Calculations on LiBa2Y2Os6Si6(001) surface (space group I4/mmm, tetragonal) with r2SCAN yield a work function of 2.70 eV.
Calculations on yellow InCl(201) surface with r2SCAN+rVV10 yield a surface energy of 0.25 J/m2.